| Compound | Symmetry | System | Theory | Result |
|---|---|---|---|---|
| ZnInGaO4 | R3m | Li on Zn's site, ordered model, charge -1 | GGA-PBEsol | distance between Li and its nearest O neighbour 1.98 Å; Li–O stretching force constant for the nearest O atom 1.3 eV/Å²; 2nd to 4th shortest Li–O interatomic distance 2.02 Å; Li–O stretching force constant for the 2nd to 4th nearest O atoms 0.9 eV/Å²; separation between lithium and its 5th closest neighboring oxygen atom 2.56 Å; Li–O stretching force constant for the 5th nearest O atom -0.8 eV/Å² |
| MgO (magnesium oxide) | - | lithium incorporated on the magnesium sublattice (Li_Mg), charge -1 | r²SCAN | Li–O distance to the 6 nearest O neighbors 2.15 Å; k_stretch(Li–O) for the 6 nearest O atoms -0.6 eV/Å² |
| β-gallium oxide | #12 | lithium incorporated on the gallium sublattice (Li_Ga), tetrahedral Ga site, charge -2 | r²SCAN | Li–O distance to the 2 nearest O neighbors 1.88 Å; k_stretch(Li–O) for the 2 nearest O atoms 3.2 eV/Å²; d(Li–O) for the 3rd nearest O atom 1.91 Å; k_stretch(Li–O) for the 3rd nearest O 2.6 eV/Å²; separation between lithium and its 4th closest neighboring oxygen atom 1.97 Å; Li–O stretching force constant for the 4th nearest O atom 1.6 eV/Å² |
| sapphire (alumina) | - | lithium in an interstitial position (Li_i), charge +1 | HSE | Li–O distance to the 6 nearest O neighbors 1.94 Å; k_stretch(Li–O) for the 6 nearest O atoms 1.2 eV/Å²; Li–Al distance to the 2 nearest Al neighbors 2.14 Å; k_stretch(Li–Al) for the 2 nearest Al atoms 6.7 eV/Å² |
| m-hafnium oxide | - | lithium in an interstitial position (Li_i), charge +1 | r²SCAN | distance between Li and its nearest O neighbour 1.81 Å; Li–O stretching force constant for the nearest O atom 4.6 eV/Å²; interatomic distance r_Li–O (2nd nearest O) 1.87 Å; Li–O stretching force constant for the 2nd nearest O atom 3.1 eV/Å²; d(Li–O) for the 3rd nearest O atom 2.06 Å; k_stretch(Li–O) for the 3rd nearest O 0.2 eV/Å² |